DFT results

Cd substituting for Zn in Zn3N2 (Ia-3) (1 in 24) was studied in DFT-r2SCAN, where its ΔE_sub equals 1.11 eV.